Q: What does r2SCAN+rVV10 give for SrTa2Cl12 (I-42d) (no spin)?
A: The bulk modulus B is 8 GPa.

Task: estimate the PBEsol result for Li₂Mg₂In (R3m, rhombohedral).
Answer: bulk modulus B 33 GPa

Q: What does r2SCAN+rVV10 give for SrBr₂ (Pnnm, orthorhombic)?
A: The bulk modulus B is 20 GPa.

Q: What does PBEsol give for HfCo₃B₂ (P6/mmm, hexagonal)?
A: The bulk modulus B is 277 GPa.

Q: What does r2SCAN give for Na₂BaHgSb₂ (P3m1, trigonal)?
A: The bulk modulus B is 32 GPa.

Task: estimate the r2SCAN result for Sm₃Ga₅SnO₁₄ (P3, trigonal).
Answer: bulk modulus B 144 GPa

Q: What does r2SCAN give for HgAu₂O₄ (I4₁/a, tetragonal)?
A: The bulk modulus B is 112 GPa.

Task: estimate the r2SCAN result for HfAl₄C₄ (P-3m1, trigonal).
Answer: bulk modulus B 188 GPa

Task: estimate the r2SCAN+rVV10 result for KTlO (F-43m, cubic).
Answer: bulk modulus B 21 GPa

Q: What does r2SCAN give for IrInSn (F-43m)?
A: The bulk modulus B is 127 GPa.

Q: What does r2SCAN give for Nb₁₂Ge₃Sb (Fm-3, cubic)?
A: The bulk modulus B is 182 GPa.

Q: What does r2SCAN give for KSm₂Hg₂Tl (P4/mmm, tetragonal)?
A: The bulk modulus B is 36 GPa.

Task: estimate the r2SCAN result for LiBeAs (P4/nmm, tetragonal).
Answer: bulk modulus B 57 GPa

Task: estimate the r2SCAN+rVV10 result for Rb2HfSe3 (C2/c).
Answer: bulk modulus B 24 GPa

Q: What does r2SCAN give for TbZrS₂ (R-3m, rhombohedral)?
A: The bulk modulus B is 120 GPa.

Q: What does r2SCAN give for Ni4BeB4 (C2/c)?
A: The bulk modulus B is 249 GPa.

Task: estimate the r2SCAN result for YPd₂In (Fm-3m, cubic).
Answer: bulk modulus B 114 GPa

Task: estimate the r2SCAN result for Co₂Ni₂BeB₄ (Immm, orthorhombic).
Answer: bulk modulus B 205 GPa

Q: What does r2SCAN give for PbGeTeO₆ (P312, trigonal)?
A: The bulk modulus B is 116 GPa.

Task: estimate the r2SCAN result for monoclinic CeNbO₄.
Answer: bulk modulus B 117 GPa

Q: What does r2SCAN give for Na₂InReO₆ (P2₁/c, monoclinic)?
A: The bulk modulus B is 116 GPa.

Q: What does r2SCAN give for BaLaO(BO₃) (P-6m2, hexagonal)?
A: The bulk modulus B is 99 GPa.

Q: What does r2SCAN give for LiSn (P2/m, monoclinic)?
A: The bulk modulus B is 38 GPa.

Task: estimate the r2SCAN result for Ti₃Al₂C₄ (R-3m, rhombohedral).
Answer: bulk modulus B 207 GPa

Task: estimate the r2SCAN result for ThNi₂B₆ (Immm, orthorhombic).
Answer: bulk modulus B 232 GPa

Q: What does r2SCAN give for Mn₃BN (Cmcm, orthorhombic)?
A: The bulk modulus B is 147 GPa.

Task: estimate the r2SCAN result for LiCa₂N (P-3m1, trigonal).
Answer: bulk modulus B 26 GPa

Q: What does r2SCAN+rVV10 give for KBr₃ (Pnnm, orthorhombic)?
A: The bulk modulus B is 12 GPa.

Q: What does r2SCAN+rVV10 give for CsNaSb2S4 (P2/c)?
A: The bulk modulus B is 21 GPa.

Q: What does r2SCAN give for ErRe₂SiC (Cmcm, orthorhombic)?
A: The bulk modulus B is 223 GPa.

Task: estimate the r2SCAN+U result for Sc2MoO6 (P321).
Answer: bulk modulus B 168 GPa

Task: estimate the r2SCAN result for Yb₂Ag₇ (Cmcm, orthorhombic).
Answer: bulk modulus B 78 GPa